First-principles data

1. O6Rb2Se2Sr in R-3m, rhombohedral: r2SCAN density 4.10 g/cm3, energy relative to competing phases 8 meV/atom, atomisation energy per atom 4.09 eV atom⁻¹